Q: What does SCAN give for HfZrO₄ (hafnium zirconate) (Pc) (uniaxial strain ε = +1.6% along [010]) (remark: doubtful)?
A: The effective mass of electrons is 2.01 mₑ.

Task: estimate the PBE+D3 result for InBAsSb (Pmm2) (+1% biaxial strain in the (001) plane, other dimensions held).
Answer: average DOS within approximately ±0.2 eV of the Fermi level 0.411 states/eV per atom and Fermi velocity averaged over the Fermi surface 6.564 10⁵ m/s

Task: estimate the PBE+D3(BJ) result for demicheleite-(Br) (bismuth thiobromide) ((100) in-plane biaxial strain of +1.5%).
Answer: maximum first-shell bond length around bismuth 3.055 angstrom and out-of-plane strain normal to (100) -1.221 %

Q: What does SevenNet-l3i5 (machine-learned potential) give for Zn₄Se₃Te (P3m1)?
A: The VRH shear modulus G is 18.46 GPa, the isotropic Young's modulus in the Voigt–Reuss–Hill (VRH) scheme is 49.48 GPa, the elastic modulus C11 is 75.10 GPa, the elastic modulus C12 is 42.86 GPa, the elastic modulus C13 is 32.55 GPa and the elastic modulus C33 is 99.96 GPa.

Q: What does AM05 give for CoAuSi₂As₂ (R3m) (at the lattice parameters of CoZnSi₂As₂)?
A: The average DOS within approximately ±0.2 eV of the Fermi level is 0.526 states/eV per atom.

Q: What does DFT (PBEsol) give for CdZnSSe (P3m1) (uniaxial strain ε = +3.6% along [0001])?
A: The average volume per atom is 23.7 A^3/atom.

Q: What does WC give for B₄PN₃ (P-43m)?
A: The direction-averaged hole mass mh (harmonic mean) is 0.419 mₑ.

Task: estimate the DFT (PBEsol) result for HfSi₅Ge₆ (P3m1).
Answer: density 4.659 g/cm³, mean NN distance 2.422 angstrom, unit-cell edge length a 3.946 angstrom, c lattice constant 19.95 angstrom and ⟨d⟩ from the Hf site to its 4 NNs 2.614 angstrom

Q: What does LDA+U give for Sr₂TiSnO₆ (I4/m) (at the lattice parameters of Sr₂ZrSnO₆)?
A: The effective mass of electrons is 0.50 mₑ.

Task: estimate the EAM (force field) result for Ta₂AgCu₃ (P3m1).
Answer: average volume per atom 14.8 A^3/atom

Q: What does DFT (PBEsol) give for zincblende scandium(III) nitride?
A: The shear sound speed (polycrystalline) is 3.577 km/s and the Debye temperature ΘD from the average sound velocity is 495.0 K.
Measurements on ScN (Fm-3m) find a Debye temperature of 721 K.

Q: What does WC give for La2MoN2O2 (P-6m2)?
A: The magnetic moment is 0.14 μB per atom.

Task: estimate the DFT (PBEsol) result for ZrNbN₂ (P4/mmm).
Answer: average volume per atom 11.1 A^3/atom

Task: estimate the r2SCAN0 result for Cr2O3 (R-3c) (-3% biaxial strain in the (0001) plane).
Answer: magnetic moment 0.00 μB per atom

Task: estimate the MS2 result for Li₂AuGa (F-43m) (pressure: 5 GPa).
Answer: average DOS within approximately ±0.2 eV of the Fermi level 0.274 states/eV per atom and Fermi velocity averaged over the Fermi surface 10.94 10⁵ m/s

Task: estimate the HSE06 hybrid DFT result for a nanosheet of WMoS₂Te₂ (remark: doubtful).
Answer: electron affinity 3.15 eV

Q: What does DFT (PBEsol) give for Al4PAs2Sb (R3m)?
A: The unit-cell edge length a is 4.061 angstrom, the c lattice constant is 39.94 angstrom, the density is 3.585 g/cm³ and the mean NN distance is 2.451 angstrom.

Q: What does r2SCAN+D3(BJ) give for Ga₂TeSe (R3m) ((0001) in-plane biaxial strain of -1.5%)?
A: The E(ε) − E(0) is 4.303 meV/atom and the average in-plane normal stress (+ tensile, − compressive) is -1.690 GPa.

Task: estimate the r2SCAN meta-GGA result for Cr4Bi2O9F2 (C2/m).
Answer: magnetic moment 0.59 μB per atom

Q: What does r2SCAN meta-GGA give for Li2Mn3GaO8 (R-3m) (at 4 GPa)?
A: The average volume per atom is 9.4 A^3/atom.

Task: estimate the DFT (PBE) result for ErNi3Al9 (R32).
Answer: heat of formation -0.52 eV per atom

Task: estimate the SevenNet-l3i5 (machine-learned potential) result for LiBiO₃ (lithium bismuthate) (R-3).
Answer: VRH shear modulus G 16.70 GPa, isotropic Young's modulus in the Voigt–Reuss–Hill (VRH) scheme 46.06 GPa, elastic modulus C11 154.6 GPa, elastic modulus C12 73.19 GPa, elastic modulus C13 22.60 GPa and elastic modulus C33 78.44 GPa

Task: estimate the DFT-LDA result for Ge3Si (P-4m2) (-1% biaxial strain in the (100) plane) (remark: without LO-TO splitting).
Answer: highest optical phonon frequency at Γ 410 cm-1

Q: What does DFT (PBEsol) give for Mg3Zr2O7 (Cmc21)?
A: The computed energy gap is 4.39 eV.